MgPt4Zn2Ge in P4/mmm / DFT (r2SCAN) / heat of formation: -0.59 eV atom⁻¹
Bi2AlS4Cl in C2/m / r2SCAN with spin–orbit coupling / bandgap (r2SCAN, SOC included): 1.78 eV
Na7O2(PO4) in Ibam / DFT (r2SCAN) / P 3p orbital occupancy per atom: 1.1 / centroid of the occupied P 3p PDOS (E_VBM = 0): -6.76 eV / O 2p orbital occupancy per atom: 5.2 / centroid of the occupied O 2p PDOS (E_VBM = 0): -3.01 eV
RbNaTcCl6 in P-31c / r2SCAN+rVV10 / in-plane (ab) electron effective mass: 15 m₀ / m_e*[001]: 37 m₀